{"formula": "In8Te4Se3S", "case": "ultrathin sheet, +1.5% biaxial strain in its plane", "xc": "PBEsol", "average nearest-neighbor distance ⟨dNN⟩ [Å]": 2.716, "vertical distance between the top and bottom atoms [Å]": 5.404, "shortest In–neighbor distance in the first coordination shell [Å]": 2.588, "distance from indium to the furthest atom in its first coordination sphere [Å]": 2.815}
{"formula": "orthorhombic TaNb5N6", "sg": "Pmm2", "case": "+2% uniaxial strain along [100], other dimensions held", "xc": "PBE", "average nearest-neighbor distance ⟨dNN⟩ [Å]": 2.234, "shortest Ta–neighbor distance in the first coordination shell [Å]": 2.225, "distance from tantalum to the furthest atom in its first coordination sphere [Å]": 2.246}
{"formula": "orthorhombic NbMoRuCo", "sg": "Pmmm", "case": "+1% biaxial strain in the (100) plane, other dimensions held", "xc": "PBEsol", "average nearest-neighbor distance ⟨dNN⟩ [Å]": 2.685, "shortest Co–neighbor distance in the first coordination shell [Å]": 2.685, "distance from cobalt to the furthest atom in its first coordination sphere [Å]": 2.776}
{"formula": "SnMoSe2Te2", "case": "ultrathin sheet", "xc": "PBE", "average nearest-neighbor distance ⟨dNN⟩ [Å]": 2.653, "vertical distance between the top and bottom atoms [Å]": 3.829, "lattice parameter a [Å]": 3.517, "b-axis length [Å]": 6.971, "average nearest-neighbor distance at the 6-coordinate Sn site [Å]": 2.965}
{"formula": "rhombohedral GeSi4", "sg": "R3m", "case": "-2.25% uniaxial strain along [11-20], other dimensions held", "xc": "PBEsol", "average nearest-neighbor distance ⟨dNN⟩ [Å]": 2.345, "shortest Si–neighbor distance in the first coordination shell [Å]": 2.339, "distance from silicon to the furthest atom in its first coordination sphere [Å]": 2.391}
{"formula": "orthorhombic CuHg3S4", "sg": "Pmm2", "case": "+2% biaxial strain in the (010) plane, other dimensions held", "xc": "PBEsol", "average nearest-neighbor distance ⟨dNN⟩ [Å]": 2.424, "shortest S–neighbor distance in the first coordination shell [Å]": 2.283, "distance from sulfur to the furthest atom in its first coordination sphere [Å]": 2.578}
{"formula": "orthorhombic ScTaO4", "sg": "Pnc2", "case": "+1.6% uniaxial strain along [001], other dimensions held", "xc": "PBEsol", "average nearest-neighbor distance ⟨dNN⟩ [Å]": 1.953, "shortest O–neighbor distance in the first coordination shell [Å]": 1.915, "distance from oxygen to the furthest atom in its first coordination sphere [Å]": 2.172}
{"formula": "HfSTe", "case": "ultrathin sheet, on the lattice of MoSTe", "xc": "PBEsol", "average nearest-neighbor distance ⟨dNN⟩ [Å]": 2.609, "vertical distance between the top and bottom atoms [Å]": 3.740, "average nearest-neighbor distance at the 6-coordinate Hf site [Å]": 2.686}
{"formula": "orthorhombic Zr2PdPtGeSi", "sg": "Pmm2", "case": "on the lattice of Ti2PdPtGeSi", "xc": "PBE", "average nearest-neighbor distance ⟨dNN⟩ [Å]": 2.551, "average nearest-neighbor distance at the 4-coordinate Zr site [Å]": 2.568}
{"formula": "BaSrHfSnO6", "sg": "F-43m", "case": "+1.5% uniaxial strain along [110], other dimensions held", "xc": "PBEsol", "average nearest-neighbor distance ⟨dNN⟩ [Å]": 2.228, "shortest O–neighbor distance in the first coordination shell [Å]": 2.052, "distance from oxygen to the furthest atom in its first coordination sphere [Å]": 2.072}
{"formula": "monoclinic HfZr3TiN5", "sg": "Cm", "case": "+2.4% uniaxial strain along [001], other dimensions held", "xc": "PBEsol", "average nearest-neighbor distance ⟨dNN⟩ [Å]": 2.220, "shortest N–neighbor distance in the first coordination shell [Å]": 2.178, "distance from nitrogen to the furthest atom in its first coordination sphere [Å]": 2.354}
{"formula": "monoclinic Sn5S2Se3", "sg": "C2/m", "case": "on the lattice of Pb5S2Se3", "xc": "PBEsol", "average nearest-neighbor distance ⟨dNN⟩ [Å]": 2.968, "average nearest-neighbor distance at the 6-coordinate Sn site [Å]": 3.008}
{"formula": "rhombohedral SnGeSTe", "sg": "R3m", "case": "+2.25% shear strain between [1-100] and [0001]", "xc": "r2SCAN+rVV10", "average nearest-neighbor distance ⟨dNN⟩ [Å]": 2.763, "shortest Sn–neighbor distance in the first coordination shell [Å]": 2.718, "distance from tin to the furthest atom in its first coordination sphere [Å]": 2.727}
{"formula": "monoclinic Hf3Zr3N4O6", "sg": "Cm", "case": "+2.25% shear strain between [001] and [100]", "xc": "r2SCAN", "average nearest-neighbor distance ⟨dNN⟩ [Å]": 2.078, "shortest Hf–neighbor distance in the first coordination shell [Å]": 2.065, "distance from hafnium to the furthest atom in its first coordination sphere [Å]": 2.297}
{"formula": "monoclinic HfTi3O8", "sg": "P2", "case": "+2.25% biaxial strain in the (001) plane, other dimensions held", "xc": "PBE", "average nearest-neighbor distance ⟨dNN⟩ [Å]": 1.920, "shortest O–neighbor distance in the first coordination shell [Å]": 1.872, "distance from oxygen to the furthest atom in its first coordination sphere [Å]": 2.254}
{"formula": "PbGeP2", "sg": "P3m1", "case": "-3.6% biaxial strain in the (0001) plane, other dimensions held", "xc": "r2SCAN+D3(BJ)", "average nearest-neighbor distance ⟨dNN⟩ [Å]": 2.377, "shortest P–neighbor distance in the first coordination shell [Å]": 2.278, "distance from phosphorus to the furthest atom in its first coordination sphere [Å]": 2.350}